| formula | case | functional | remark | initial-state shift in the 1s binding energy of one oxygen atom caused by the defect centered 1.5 Å away [eV] | initial-state shift in the 2p binding energy of one silicon atom caused by the defect centered 1.7 Å away [eV] | initial-state shift in the 2p binding energy of one silicon atom caused by the defect centered 2.4 Å away [eV] | initial-state shift in the 1s binding energy of one oxygen atom caused by the defect centered 2.5 Å away [eV] | defect-induced O 1s XPS binding energy shift in the initial-state approximation, averaged over 2 atoms located 2.6 Å from the center of the defect [eV] | initial-state shift in the 1s binding energy of one oxygen atom caused by the defect centered 2.7 Å away [eV] |
|---|---|---|---|---|---|---|---|---|---|
| bilayer of a-HfO2 on top of a-SiO2 | interstitial O (charge 0; 2.2 Å into the amorphous SiO2 from the interface; nearest its centre are O at 0.0 Å, O at 1.5 Å and Si at 1.7 Å) in a stack | PBEsol on HSE06 geometries | atoms' shifts narrowly missed their lab check; one small model of the interface | 1.75 | -0.20 | 0.10 | 0.08 | 0.01 | 0.12 |